Simulation summary

At the r2SCAN level, interstitial N (N$_{i}$) in orthorhombic MgZnO$_2$ in No. 26 (ordered alloy) (remark: the spin is unsure; a lower state may be missing) shows a local moment on the N atom (charge 0, in its PAW sphere) of 0.49 μB.